Q: What does DFT (r2SCAN) give for AgCu$_{3}$Th$_{2}$ (P6/mmm)?
A: The bulk modulus is 98 GPa.